| compound | case | method | remark | result |
|---|---|---|---|---|
| gas-phase oxidative addition RhCp(CO) + CH4 → RhH(CH3)Cp(CO) | - | r2SCAN-D4//ωB97X-D3(BJ) | the same calculation in ωB97M-V missed its lab check on transition metals' reaction enthalpies | ΔH of reaction at 298 K -90.1 kJ mol⁻¹ |
| gas-phase reaction Ru(tmm)(CO)2 + Si(CH3)(OSiH3)3 → Ru(Si(OSiH3)3)(CH3)(tmm)(CO)2 | second reactant: a molecular model of a methyl; surface modeled: a low-k organosilicate; tmm: trimethylenemethane | PW6B95-D3(BJ)//ωB97X-D3(BJ) | not checked against measurements; the pair has a much lower bound form, so the molecule may stay on the site instead | ΔH of reaction at 298 K -4.1 kJ mol⁻¹ |
| homogeneous gas reaction MoOCl₄ + CH₃OH → Mo(CH₃O)(OH)Cl₄ (addition route) | - | CCSD(T)//ωB97X-D3(BJ) | not checked against measurements | ΔH of reaction at 298 K 23.8 kJ mol⁻¹ |
| gas-phase reaction SiF2I2 → SiF2 + I2 | - | CCSD(T)//PBE0-D3(BJ) | not checked against measurements | molar reaction enthalpy at 298 K 278.7 kJ mol⁻¹ |
| gas-phase reaction Rh(C5Me5)(chd) + H2 → RhH(chd) + C5Me5H | chd: 1,3-cyclohexadiene | ωB97M(2)//PBE0-D3(BJ) | not checked against measurements; far from the other functionals | enthalpy change of the reaction at 298 K 281.9 kJ mol⁻¹ |
| gas-phase reaction Co(iPr-amd)2 → CoH(iPr-amd) + CH3CH(CH3)NC(CH3)NC(CH3)CH3 | iPr-amd: N,N'-diisopropylacetamidinate | optB88-vdW//PBE0-D3(BJ) | not checked against measurements | molar reaction enthalpy at 298 K 229.6 kJ mol⁻¹ |
| gas-phase reaction CrO2Cl2 + NH3 → CrO2Cl(NH2) + HCl | - | ωB97M(2)//PBE0-D3(BJ) | not checked against measurements | enthalpy change of the reaction at 298 K 33.8 kJ mol⁻¹ |
| gas-phase reaction Bi(NMe2)3 → BiH(NMe2)2 + MeN=CH2 | - | r2SCAN-D4//PBE0-D3(BJ) | not checked against measurements | enthalpy change of the reaction at 298 K 103.1 kJ mol⁻¹ |
| the gas-phase oxygen transfer MoOF4 + CO → MoF4 + CO2 | - | r2SCAN-D4//ωB97X-D3(BJ) | the same calculation in ωB97M-V missed its lab check on transition metals' reaction enthalpies | ΔH of reaction at 298 K 53.2 kJ mol⁻¹ |
| homogeneous gas-phase protolytic reaction between Zn(C₂H₅)₂ and HCl producing Zn(C₂H₅)Cl and C₂H₆ | - | PBE0-D3(BJ)//ωB97X-D3(BJ) | - | ΔH of reaction at 298 K -171.3 kJ mol⁻¹ |
| gas-phase reaction Sc(OEt)3 + H2O → Sc(OH)(OEt)2 + EtOH | - | CCSD(T)//PBE0-D3(BJ) | not checked against measurements | enthalpy change of the reaction at 298 K 11.4 kJ mol⁻¹ |
| gas-phase reaction La(NEtMe)3 + H2O → La(NEtMe)2(OH) + HNEtMe | - | CCSD(T)//PBE0-D3(BJ) | not checked against measurements | enthalpy change of the reaction at 298 K -70.0 kJ mol⁻¹ |
| the gas-phase reaction IrF6 + NH3 → IrF5(NH2) + HF | - | ωB97M(2)//PBE0-D3(BJ) | not checked against measurements; a ground state's spin is unsure | enthalpy change of the reaction at 298 K -69.1 kJ mol⁻¹ |
| gas-phase reaction SnH3(NEtMe) → SnH3(NHMe) + C2H4 | - | PBE0-D3(BJ) | not checked against measurements | enthalpy change of the reaction at 298 K 91.4 kJ mol⁻¹; ΔS(298 K, 1 bar) for the reaction 166 J/(mol K) |
| gas-phase reaction In(acac) + H2O → In(OH) + Hacac | acac: acetylacetonato | CCSD(T)//PBE0-D3(BJ) | not checked against measurements | enthalpy change of the reaction at 298 K 74.7 kJ mol⁻¹ |
| gas-phase reaction CH3CH2OH + Si(OCH3)(OSiH3)3 → CH3OH + Si(OSiH3)3(OCH2CH3) | second reactant: a molecular model of a methoxy group; surface modeled: silica | PBE0-D3(BJ)//ωB97X-D3(BJ) | not checked against measurements | ΔH of reaction at 298 K -2.1 kJ mol⁻¹ |
| gas-phase abstraction Ir(MeCp)(chd) + CH3 → Ir(cyclo[C(CH2)CHCHCHCH])(chd) + CH4 | chd: 1,3-cyclohexadiene | r2SCAN-D4//ωB97X-D3(BJ) | the same calculation in ωB97M-V missed its lab check on transition metals' reaction enthalpies | ΔH of reaction at 298 K -57.8 kJ mol⁻¹ |
| the gas-phase reaction Hf(NEt2)4 → HfH(NEt2)3 + EtN=CHMe | - | ωB97M(2)//PBE0-D3(BJ) | not checked against measurements | enthalpy change of the reaction at 298 K 165.5 kJ mol⁻¹ |
| gas-phase reaction BiH2(NMe2) → BiH3 + MeN=CH2 | - | r2SCAN-D4//PBE0-D3(BJ) | not checked against measurements | enthalpy change of the reaction at 298 K 69.0 kJ mol⁻¹ |
| vapor-phase ligand metathesis of NbCl₅ with SiH₂I₂ giving NbCl₄I and SiH₂ClI | - | r2SCAN-D4//ωB97X-D3(BJ) | not checked against measurements | ΔH of reaction at 298 K -4.4 kJ mol⁻¹ |
| gas-phase reaction Zn(OiPr)2 → ZnH(OiPr) + Me2CO | - | PBE0-D3(BJ) | not checked against measurements | enthalpy change of the reaction at 298 K 73.5 kJ mol⁻¹; ΔS(298 K, 1 bar) for the reaction 181 J/(mol K) |
| the gas-phase reaction MoOCl4 + Si(OH)(OSiH3)3 → Mo(OSi(OSiH3)3)(OH)Cl4 | second reactant: a molecular model of a lone silanol; surface modeled: silica | PBE0-D3(BJ)//ωB97X-D3(BJ) | not checked against measurements | ΔH of reaction at 298 K 13.0 kJ mol⁻¹ |
| the gas-phase protolysis CuI + HCOOH → Cu(HCOO) + HI | - | PBE0-D3(BJ)//ωB97X-D3(BJ) | the same calculation in ωB97M-V missed its lab check on transition metals' reaction enthalpies | ΔH of reaction at 298 K 93.4 kJ mol⁻¹ |
| gas-phase reaction Ge(dmap)2 + H2O → Ge(OH)(dmap) + Hdmap | dmap: 1-dimethylamino-2-propoxo | PBE0-D3(BJ) | not checked against measurements | enthalpy change of the reaction at 298 K 24.6 kJ mol⁻¹; ΔS(298 K, 1 bar) for the reaction 53 J/(mol K) |
| vapor-phase ligand metathesis of Ni(CH₂CHCH₂)₂ with Al(CH₃)₃ giving Ni(CH₂CHCH₂)(CH₃) and Al(CH₂CHCH₂)(CH₃)₂ | - | CCSD(T)//ωB97X-D3(BJ) | not checked against measurements; a large T1 diagnostic | ΔH of reaction at 298 K 153.6 kJ mol⁻¹ |
| gas-phase reaction Al(dmap)I2 → Al(dmap)I + I | dmap: 1-dimethylamino-2-propoxide | ωB97M-V//PBE0-D3(BJ) | not checked against measurements | molar reaction enthalpy at 298 K 367.6 kJ mol⁻¹ |
| gas-phase reaction Si(NEtMe)4 → SiH(NEtMe)3 + MeN=CHMe | - | PBE0-D3(BJ) | not checked against measurements | enthalpy change of the reaction at 298 K 153.4 kJ mol⁻¹; ΔS(298 K, 1 bar) for the reaction 207 J/(mol K) |
| abstraction ReCl₅(g) + H(g) → ReCl₄(g) + HCl(g) | - | PBE0-D3(BJ)//ωB97X-D3(BJ) | the same calculation in ωB97M-V missed its lab check on transition metals' reaction enthalpies; strong spin-orbit coupling is left out | ΔH of reaction at 298 K -157.8 kJ mol⁻¹ |
| gas-phase reaction CH3CH2SH + Si(O)(OSiH3)3 → CH3CHSH + Si(OH)(OSiH3)3 | second reactant: a molecular model of a non-bridging oxygen, which is an Si-O radical; surface modeled: silica | PBE0-D3(BJ)//ωB97X-D3(BJ) | not checked against measurements | ΔH of reaction at 298 K -119.8 kJ mol⁻¹ |
| gas-phase reaction CH2NH → HCN + H2 | - | ωB97M(2)//PBE0-D3(BJ) | not checked against measurements | molar reaction enthalpy at 298 K 42.7 kJ mol⁻¹ |
| the gas-phase protolysis WF6 + N2H4 → W(NH2NH)F5 + HF | - | r2SCAN-D4//ωB97X-D3(BJ) | the same calculation in ωB97M-V missed its lab check on transition metals' reaction enthalpies | ΔH of reaction at 298 K 15.5 kJ mol⁻¹ |
| gas-phase reaction GaF3 + H2O → GaF2(OH) + HF | - | PBE0-D3(BJ) | not checked against measurements | enthalpy change of the reaction at 298 K 13.3 kJ mol⁻¹; ΔS(298 K, 1 bar) for the reaction 6 J/(mol K) |